Simulation summary

When Cr2Se3 (R-3m, rhombohedral) is calculated with r2SCAN+rVV10, the magnetic polarization J is 0.69 T. We ran DFT (r2SCAN) on IrSrAs2 (Cmcm, orthorhombic) and found that its d_NN(Ir–As) is 2.43 angstrom and its d_NN(Sr–As) is 3.25 angstrom.